{"compound": "RhAl", "space_group": "Pm-3m, #221", "system": "cobalt diffusion via vacancies, replacing rhodium, with a rhodium-site vacancy as its partner", "method": "PBEsol on r2SCAN geometries", "remark": "not checked against measurements; an upper bound; activation energies built on it missed their lab check", "migration barrier in all three dimensions [eV]": 3.56, "highest saddle-point energy for solute jumps, relative to the most stable solute–vacancy pair [eV]": 3.54}
{"compound": "anatase TiO2 (I41/amd) with H on 1.56% of the O sites (9.1×10²⁰ cm⁻³)", "system": "periodic array of neutral dopants, at the undoped r2SCAN lattice", "method": "r2SCAN", "remark": "the same calculation in HSE06 missed its lab check", "[m_opt(SOC) − m_opt(no SOC)]/m_opt(no SOC) for the rigid-band pristine host with the same number of electrons [%]": 0.0}
{"compound": "amorphous In-Ga-Zn oxide (In:Ga:Zn = 2:1:3)", "system": "O atom (neighbours Zn at 2.04 Å (which has 5 O), In at 2.07 Å (4 O), In at 2.12 Å (5 O), Zn at 2.14 Å (5 O); 2.73 Å from the defect) at an O vacancy (charge 0; the missing O was bonded to 2 In and 1 Zn; nearest metals In at 1.7 Å, In at 2.2 Å, Zn at 2.4 Å, In at 3.0 Å and In at 3.1 Å)", "method": "r2SCAN ΔSCF", "remark": "not checked against measurements; a learned potential made the glass", "O 1s binding energy relative to the average for oxygen in the defect-free film [eV]": -0.15}
{"compound": "second transition state in the aqueous cleavage of the Si-O bond of Si(OH)2-O in the ring Si(OH)2O(SiH2O)2 (a cluster model of strained SiO2) by F⁻ with NH4⁺", "system": "3 further explicit waters, etchant at 1 mol/L, its parts already together, associative path; at this point: Si-O breaks", "method": "B3LYP-D4/C-PCM", "Si(central)–O(leaving) bond length [Å]": 2.353, "magnitude of the imaginary frequency ν‡ [1/cm]": 183}